Simulation summary

B2 LuAu in Pm3̄m
functional: isotropic Eliashberg theory in PBEsol
isotropic Eliashberg Tc: 0.3 K
observed: superconducting temperature 0.35 K

Bi1 F6 Tl3 in P6̄
functional: r2SCAN meta-GGA
mass density: 8.05 g/cm³
energy above the lowest-energy combination of other phases: 68 meV atom⁻¹
cohesive energy Ec: 3.50 eV atom⁻¹

NaLiB2C2N2H6 in P-3m1
functional: HSE06 hybrid DFT
theoretical band gap: 6.4 eV

BaAs2 in P21/c
functional: r2SCAN+rVV10 with independent particles and HSE06's gap
IPA optical dielectric constant: 10.75
spread in the absorption edge across light polarizations: 0.36 eV
theoretical maximum solar cell efficiency for a film 500 nm thick: 22.5 %
absorption coefficient at 589 nm: 18.92 per μm